{"compound": "Ge7Si3", "space_group": "R3m", "method": "PBEsol", "remark": "doubtful", "effective mass of electrons [m_e]": 0.13}
{"compound": "elpasolite Cs2NaBiBr6", "method": "PBEsol", "effective mass of electrons [m_e]": 0.41}